Compound & Space group & System & Method & Result & experiment \\
\hline
Cs2NaFeF6 & Fm-3m & - & DFT (PBEsol) & density 4.656 g/cc; mean nearest-neighbor separation 2.226 Å; lattice parameter a 8.682 Å; mean distance between the iron site and the 6 closest atoms 1.961 Å & a = 8.739 Å (elpasolite, metastable high-pressure phase, diffraction) \\
B20 CoSi & P213 & - & DFT (PBEsol) & density 6.790 g/cc; mean nearest-neighbor separation 2.305 Å; lattice parameter a 4.399 Å; mean distance between the cobalt site and the 13 closest atoms 2.518 Å & density = 6.5 g/cm³ (B20), a = 4.444 Å (B20) \\
CaF$_2$ (calcium difluoride) & Pmc2$_1$ & - & DFT (PBE) & density 2.944 g/cc; mean nearest-neighbor separation 2.285 Å; lattice parameter a 3.538 Å; lattice constant b 4.164 Å; lattice parameter c 5.979 Å; minimum distance from Ca to any other atom 2.219 Å & CaF2 (cubic, Fm-3m): density = 3.18 g/cm³ (293 K) \\
Ni$_8$CO & P4/mmm & collinear AFM, moments changing sign from one (110) plane to the next & DFT (PBEsol) & density 8.176 g/cc; mean nearest-neighbor separation 1.979 Å & - \\